DFT results

| Formula | Space group | Case | Functional | Result |
|---|---|---|---|---|
| Ca2Ag2Sn | P4/mbm, No. 127 | 119Sn Mössbauer resonance | DFT-r2SCAN | Sn Mössbauer isomer shift with respect to CaSnO3 or SnO2 2.04 mm/s; nuclear quadrupole splitting of Sn -0.57 mm/s; electric field gradient V_zz at Sn 6.86 ×10²¹ V/m²; Sn-site field-gradient asymmetry parameter 0.00 |
| RhPtAgSn | F-43m, No. 216 | 119Sn Mössbauer resonance | DFT-r2SCAN | Sn Mössbauer isomer shift with respect to CaSnO3 or SnO2 1.29 mm/s; nuclear quadrupole splitting of Sn 0.00 mm/s |
| K2SnS3 | P-1, No. 2 | 119Sn Mössbauer resonance | r²SCAN+rVV10 | Sn Mössbauer isomer shift with respect to CaSnO3 or SnO2 1.29 mm/s; nuclear quadrupole splitting of Sn 1.33 mm/s; electric field gradient V_zz at Sn -14.0 ×10²¹ V/m²; Sn-site field-gradient asymmetry parameter 0.96 |
| TaNb14Sn | P4/mmm, No. 123 | 119Sn Mössbauer resonance | DFT-r2SCAN | Sn Mössbauer isomer shift with respect to CaSnO3 or SnO2 1.43 mm/s; nuclear quadrupole splitting of Sn 0.06 mm/s; electric field gradient V_zz at Sn -0.70 ×10²¹ V/m²; Sn-site field-gradient asymmetry parameter 0.00 |
| SrRh2SnSb | P4/nmm, No. 129 | 119Sn Mössbauer resonance | DFT-r2SCAN | Sn Mössbauer isomer shift with respect to CaSnO3 or SnO2 1.70 mm/s; nuclear quadrupole splitting of Sn 0.91 mm/s; electric field gradient V_zz at Sn -11.0 ×10²¹ V/m²; Sn-site field-gradient asymmetry parameter 0.00 |
| Ru2TaSn | I4/mmm | 119Sn Mössbauer spectrum | DFT-r2SCAN | Sn Mössbauer isomer shift with respect to CaSnO3 or SnO2 1.16 mm/s; nuclear quadrupole splitting of Sn 0.08 mm/s; electric field gradient V_zz at Sn -0.92 ×10²¹ V/m²; Sn-site field-gradient asymmetry parameter 0.00 |
| Cs2SnAs2O6 | P-3m1, No. 164 | 119Sn Mössbauer resonance | DFT-r2SCAN | Sn Mössbauer isomer shift with respect to CaSnO3 or SnO2 0.18 mm/s; nuclear quadrupole splitting of Sn -0.08 mm/s; electric field gradient V_zz at Sn 0.93 ×10²¹ V/m²; Sn-site field-gradient asymmetry parameter 0.00 |
| Sr2Pt2Sn | C2/c | 119Sn Mössbauer spectrum | DFT-r2SCAN | Sn Mössbauer isomer shift with respect to CaSnO3 or SnO2 1.75 mm/s; nuclear quadrupole splitting of Sn -0.20 mm/s; electric field gradient V_zz at Sn 2.29 ×10²¹ V/m²; Sn-site field-gradient asymmetry parameter 0.52 |
| HfCoRhSn | F-43m, No. 216 | 119Sn Mössbauer resonance | DFT-r2SCAN | Sn Mössbauer isomer shift with respect to CaSnO3 or SnO2 1.18 mm/s; nuclear quadrupole splitting of Sn 0.00 mm/s |
| La5AlSn2 | I4/mcm | 119Sn Mössbauer spectrum | DFT-r2SCAN | Sn Mössbauer isomer shift with respect to CaSnO3 or SnO2 1.92 mm/s; nuclear quadrupole splitting of Sn -1.15 mm/s; electric field gradient V_zz at Sn 12.9 ×10²¹ V/m²; Sn-site field-gradient asymmetry parameter 0.67 |
| BiSn2S4 | R-3m, No. 166 | 119Sn Mössbauer resonance | r²SCAN+rVV10 | Sn Mössbauer isomer shift with respect to CaSnO3 or SnO2 3.05 mm/s; nuclear quadrupole splitting of Sn 0.16 mm/s; electric field gradient V_zz at Sn -1.88 ×10²¹ V/m²; Sn-site field-gradient asymmetry parameter 0.00 |
| Y4SnBi3 | Pm-3m | 119Sn Mössbauer spectrum | r²SCAN+rVV10 | Sn Mössbauer isomer shift with respect to CaSnO3 or SnO2 1.97 mm/s; nuclear quadrupole splitting of Sn 0.00 mm/s |
| SrSn(AsO4)2 | C2/m, No. 12 | 119Sn Mössbauer resonance | DFT-r2SCAN | Sn Mössbauer isomer shift with respect to CaSnO3 or SnO2 -0.05 mm/s; nuclear quadrupole splitting of Sn 0.51 mm/s; electric field gradient V_zz at Sn -6.08 ×10²¹ V/m²; Sn-site field-gradient asymmetry parameter 0.19 |
| Ba2Ag3Ga4Sn | P-4m2, No. 115 | 119Sn Mössbauer resonance | DFT-r2SCAN | Sn Mössbauer isomer shift with respect to CaSnO3 or SnO2 2.05 mm/s; nuclear quadrupole splitting of Sn 0.87 mm/s; electric field gradient V_zz at Sn -10.5 ×10²¹ V/m²; Sn-site field-gradient asymmetry parameter 0.00 |
| KSn2VF8 | P-1, No. 2 | 119Sn Mössbauer resonance | r²SCAN+rVV10 | Sn Mössbauer isomer shift with respect to CaSnO3 or SnO2 3.49 mm/s; nuclear quadrupole splitting of Sn 1.59 mm/s; electric field gradient V_zz at Sn -18.9 ×10²¹ V/m²; Sn-site field-gradient asymmetry parameter 0.29 |
| NaLiSnO3 | C2/m, No. 12 | 119Sn Mössbauer resonance | DFT-r2SCAN | Sn Mössbauer isomer shift with respect to CaSnO3 or SnO2 0.23 mm/s; nuclear quadrupole splitting of Sn -0.32 mm/s; electric field gradient V_zz at Sn 3.74 ×10²¹ V/m²; Sn-site field-gradient asymmetry parameter 0.41 |
| BaCaSn2O6 | Pmc21 | 119Sn Mössbauer spectrum | DFT-r2SCAN | Sn Mössbauer isomer shift with respect to CaSnO3 or SnO2 0.08 mm/s; nuclear quadrupole splitting of Sn -0.10 mm/s; electric field gradient V_zz at Sn 1.16 ×10²¹ V/m²; Sn-site field-gradient asymmetry parameter 0.32 |
| Na2SnGeO5 | P4/nmm, No. 129 | 119Sn Mössbauer resonance | DFT-r2SCAN | Sn Mössbauer isomer shift with respect to CaSnO3 or SnO2 0.38 mm/s; nuclear quadrupole splitting of Sn 0.61 mm/s; electric field gradient V_zz at Sn -7.37 ×10²¹ V/m²; Sn-site field-gradient asymmetry parameter 0.00 |
| PbSnV2O8 | C2/m, No. 12 | 119Sn Mössbauer resonance | DFT-r2SCAN | Sn Mössbauer isomer shift with respect to CaSnO3 or SnO2 0.01 mm/s; nuclear quadrupole splitting of Sn -0.19 mm/s; electric field gradient V_zz at Sn 2.01 ×10²¹ V/m²; Sn-site field-gradient asymmetry parameter 0.86 |
| FeSnOS | P4/nmm, No. 129 | 119Sn Mössbauer resonance | DFT-r2SCAN | Sn Mössbauer isomer shift with respect to CaSnO3 or SnO2 3.53 mm/s; nuclear quadrupole splitting of Sn 1.02 mm/s; electric field gradient V_zz at Sn -12.3 ×10²¹ V/m²; Sn-site field-gradient asymmetry parameter 0.01 |
| Rh8SnGe2 | Immm, No. 71 | 119Sn Mössbauer resonance | DFT-r2SCAN | Sn Mössbauer isomer shift with respect to CaSnO3 or SnO2 1.26 mm/s; nuclear quadrupole splitting of Sn -0.27 mm/s; electric field gradient V_zz at Sn 2.95 ×10²¹ V/m²; Sn-site field-gradient asymmetry parameter 0.81 |
| C10H14Cl6N4Sn | P-1, No. 2 | 119Sn Mössbauer resonance | r²SCAN+rVV10 | Sn Mössbauer isomer shift with respect to CaSnO3 or SnO2 0.66 mm/s; nuclear quadrupole splitting of Sn -0.07 mm/s; electric field gradient V_zz at Sn 0.79 ×10²¹ V/m²; Sn-site field-gradient asymmetry parameter 0.25 |
| K3Tl3SnBr8 | R-3m, No. 166 | 119Sn Mössbauer resonance | r²SCAN+rVV10 | Sn Mössbauer isomer shift with respect to CaSnO3 or SnO2 4.26 mm/s; nuclear quadrupole splitting of Sn -0.02 mm/s; electric field gradient V_zz at Sn 0.185 ×10²¹ V/m²; Sn-site field-gradient asymmetry parameter 0.00 |
| AuSnP2 | C2/m, No. 12 | 119Sn Mössbauer resonance | DFT-r2SCAN | Sn Mössbauer isomer shift with respect to CaSnO3 or SnO2 2.75 mm/s; nuclear quadrupole splitting of Sn -0.83 mm/s; electric field gradient V_zz at Sn 9.60 ×10²¹ V/m²; Sn-site field-gradient asymmetry parameter 0.51 |